Computed values

Within r2SCAN, tetragonal ZrS (P4/nmm, no. 129) (+1.6% biaxial strain in the (110) plane) is found to have a density of states within about 0.2 eV of the Fermi level of 0.666 states/eV per atom, an energy relative to the unstrained cell of 7.995 meV/atom and a mean in-plane stress, positive in tension of 4.070 GPa.

Within WC, orthorhombic La3In2 (Immm, no. 71) (-3.6% biaxial strain in the (010) plane) is found to have a density of states within about 0.2 eV of the Fermi level of 0.928 states/eV per atom.

orthorhombic La2Pt4ZnAg3 (C222, no. 21) (-2% biaxial strain in the (100) plane) was studied in HSE06, where its density of states within about 0.2 eV of the Fermi level equals 0.292 states/eV per atom, its energy relative to the unstrained cell equals 9.264 meV/atom and its mean in-plane stress, positive in tension equals -3.568 GPa.

Within r2SCAN+SOC, hexagonal Zr2VC (P-6m2, no. 187) is found to have a density of states within about 0.2 eV of the Fermi level of 1.002 states/eV per atom.

Within PBEsol, tetragonal Y2WMo (P4mm, no. 99) is found to have a density of states within about 0.2 eV of the Fermi level of 0.939 states/eV per atom, a mean Fermi velocity of 3.371 10⁵ m/s, a shear modulus (Hill average) of 42.49 GPa, a Young's modulus (Hill average) of 108.9 GPa, an elastic constant C11 of 208.0 GPa and an elastic constant C12 of 48.31 GPa.

hexagonal V4ZnCuC2 (P-6m2, no. 187) was studied in HISS, where its density of states within about 0.2 eV of the Fermi level equals 0.576 states/eV per atom.

monoclinic NbTiSiGe3 (C2, no. 5) was studied in PBEsol, where its density of states within about 0.2 eV of the Fermi level equals 0.323 states/eV per atom, its shear modulus (Hill average) equals 108.0 GPa, its Young's modulus (Hill average) equals 260.5 GPa, its Drude plasma energy (mean over directions) equals 4.186 eV, its resistivity times mean free path, ρλ (mean over directions) equals 19.34 10⁻¹⁶ Ω m² and its Poisson's ratio (Hill average) equals 0.206.

Within LDA, orthorhombic Ag2HgGeS2Te2 (Fmm2, no. 42) is found to have a density of states within about 0.2 eV of the Fermi level of 0.105 states/eV per atom.

Within LDA, hexagonal CaNi3Al2 (P6/mmm, no. 191) is found to have a density of states within about 0.2 eV of the Fermi level of 0.333 states/eV per atom.

Within r2SCAN+SOC, tetragonal LaFe2Ge2 (I4/mmm, no. 139) (-0.8% uniaxial strain along [100]) is found to have a density of states within about 0.2 eV of the Fermi level of 0.714 states/eV per atom.

Within r2SCAN, orthorhombic YAlB (Cmcm, no. 63) (on the lattice of YAlC) is found to have a density of states within about 0.2 eV of the Fermi level of 0.577 states/eV per atom, a Drude plasma energy (mean over directions) of 4.785 eV and a resistivity times mean free path, ρλ (mean over directions) of 11.70 10⁻¹⁶ Ω m².

Within PBEsol, rhombohedral Ca2PtGaO6 (R-3, no. 148) is found to have a density of states within about 0.2 eV of the Fermi level of 0.500 states/eV per atom.

Within PBEsol, LaScCu2 (P4/mmm) is found to have a density of states within about 0.2 eV of the Fermi level of 0.847 states/eV per atom, a mean Fermi velocity of 4.027 10⁵ m/s, a shear modulus (Hill average) of 31.44 GPa, a Young's modulus (Hill average) of 82.81 GPa, an elastic constant C11 of 106.3 GPa and an elastic constant C12 of 52.21 GPa.

Within v2-sregTM, hexagonal Y2Ni2Te (P-6m2, no. 187) (+1% biaxial strain in the (0001) plane) is found to have a density of states within about 0.2 eV of the Fermi level of 1.179 states/eV per atom.

W3Mo5 (C2) was studied in HSEsol, where its density of states within about 0.2 eV of the Fermi level equals 0.428 states/eV per atom.

Within rVV10, CdI2-type ZrTe2 is found to have a density of states within about 0.2 eV of the Fermi level of 0.318 states/eV per atom and a mean Fermi velocity of 4.191 10⁵ m/s.

Within BLYP, tetragonal Hf3Fe2Ni (P4/mmm, no. 123) (+3% uniaxial strain along [100]) is found to have a density of states within about 0.2 eV of the Fermi level of 0.951 states/eV per atom and a uniaxial stress, positive in tension of 5.044 GPa.

hexagonal Ti3Ni3GeSi2 (P-62m, no. 189) (on the lattice of Ti3Pd3GeSi2) was studied in optB86b-vdW, where its density of states within about 0.2 eV of the Fermi level equals 0.668 states/eV per atom.

Within LDA (VWN), tetragonal CaTi2Ga4 (I4/mmm, no. 139) (remark: doubtful: the average over energy may be far from the value at the Fermi level itself, and can even change the other way) is found to have a density of states within about 0.2 eV of the Fermi level of 0.854 states/eV per atom.

monoclinic AlPt2Si2 (C2/m, no. 12) was studied in r2SCAN+SOC, where its density of states within about 0.2 eV of the Fermi level equals 0.256 states/eV per atom.

Within r2SCAN, CrS (P63/mmc) (on the lattice of CrSe) is found to have a density of states within about 0.2 eV of the Fermi level of 0.440 states/eV per atom, a mean Fermi velocity of 2.819 10⁵ m/s, a spin polarisation near the Fermi level of 100 % and a largest spin moment on one atom of 3.869 μB. Measurements on unstrained CrS (C2/c) find an ordered moment of 3.4 μB (for Cr, 77 K).

orthorhombic WNi2 (Cmcm, no. 63) was studied in PBEsol, where its density of states within about 0.2 eV of the Fermi level equals 0.447 states/eV per atom, its shear modulus (Hill average) equals 106.7 GPa, its Young's modulus (Hill average) equals 284.3 GPa, its Drude plasma energy (mean over directions) equals 3.348 eV, its resistivity times mean free path, ρλ (mean over directions) equals 15.96 10⁻¹⁶ Ω m² and its Poisson's ratio (Hill average) equals 0.332.

orthorhombic PtSb2 (Pnnm, no. 58) was studied in r2SCAN, where its density of states within about 0.2 eV of the Fermi level equals 0.205 states/eV per atom.

Within LDA, Ga5Sn (Cmmm) is found to have a density of states within about 0.2 eV of the Fermi level of 0.427 states/eV per atom.